First-principles data

| Compound | Symmetry | System | Functional | Remark | Result |
|---|---|---|---|---|---|
| Cd$_{2}$HgZn$_{3}$S$_{6}$ | Pm, #6 | - | r2SCAN+D3(BJ) | - | calculated widest gap near the Fermi level 1.398 eV; calculated gap between filled and empty levels 1.398 eV |
| Ga$_{7}$P$_{3}$As$_{2}$Sb$_{2}$ | Cm, #8 | Ge$_\text{P}$ center (site 1 of 3), 1-in-9 replacement | DFT-PBEsol | - | calculated gap between filled and empty levels 0.000 eV |
| PdAuIn2 | Fm-3m | (110) surface, 11.7 Å film | DFT-r2SCAN | - | calculated band gap 0.0 eV |
| MgMo$_{2}$Ni$_{3}$ | P4/mmm, #123 | - | DFT-PBEsol | - | volume 13 Å³ per atom |
| Ga$_{5}$AlN$_{6}$ | Pmm2, #25 | neutral V$_\text{Al}$ center, 48 atoms per supercell, pure elements as reference | DFT-HSE06 | - | formation energy 9.7 eV |
| AlGeTe$_{3}$ | - | 2D form | DFT (LDA) | - | ionization energy 5.6 eV |
| MgZn2SSe2 | I-4m2 | (100) surface, 6.0 Å film | DFT (LDA) | doubtful: it includes the strain energy of another functional's geometry | surface energy 0.6 J/m² |
| RhCo$_{2}$ (100) | P4/nmm, #129 | film 6.5 angstroms in thickness | DFT-r2SCAN | doubtful | work function 4.4 eV |
| TaWGe | P$\bar{6}$2m, #189 | - | v2-sregTM | - | density of states within about 0.2 eV of the Fermi level 0.328 states/eV per atom |
| (010)-oriented double perovskite RuNiLa2O6 surface | - | d_slab = 11.3 Å | HISS | - | ionization energy 6.2 eV |
| A15 Mo$_{3}$Ge | - | substitutional vanadium impurity at the molybdenum site, 1-in-24 replacement | PET-MAD-S 1.6 (machine-learned potential) | - | substitution energy -0.5 eV |
| Si$_{11}$C | P$\bar{4}$m2, #115 | P$_\text{Si}$ center (site 4 of 6), 1-in-44 replacement | DFT-r2SCAN | - | density of states within about 0.4 eV of the Fermi level 0.123 states/eV per atom |
| Ti$_{3}$GeO$_{8}$ | P$\bar{4}$m2, #115 | neutral O$_\text{i}$ center, 48 atoms per supercell, pure elements as reference | DFT-HSE06 | doubtful: it includes the strain energy of another functional's geometry | formation energy 1.6 eV |
| Hf$_{2}$Sn$_{2}$S$_{7}$Se | Pm, #6 | Bi$_\text{Sn}$ center (next to 4 S and 2 Se), 1-in-4 replacement | r2SCAN+rVV10 | doubtful | net spin moment of the cell 0.109 μB; largest spin moment on one atom 0.017 μB |
| YScAs | P4/nmm, #129 | - | DFT-PBEsol | - | formation energy -1.1 eV per atom |
| Pt$_{2}$CuAl$_{3}$ | P$\bar{4}$m2, #115 | neutral V$_\text{Al}$ center (next to 5 Al, 1 Cu and 4 Pt), 24 atoms per supercell, pure elements as reference | PET-OMAD-S (machine-learned potential) | - | formation energy 2.8 eV |